Computed values

When BiSeO in I4/mmm, #139 (-1% [001] uniaxial strain) is calculated with PET-OMat-S (machine-learned potential), the volume is 21.1 Å³ per atom.